Simulation summary

| Crystal | Symmetry | System | Theory | Remark | E_f [eV] |
|---|---|---|---|---|---|
| NiBi2O6 | Pnnm | neutral O vacancy (site 1 of 2), 36-atom cell, from the pure elements | r2SCAN meta-GGA | - | 1.09 |
| LaAl3Ge2 | P63/mmc | neutral Al-on-La antisite, 48-atom cell, from the pure elements | r2SCAN+rVV10 | doubtful: it includes the strain energy of another functional's geometry | 4.51 |